We ran PBEsol on Ca₃STe₂ (I4/mmm) and found that its formation energy is -1.77 eV/atom.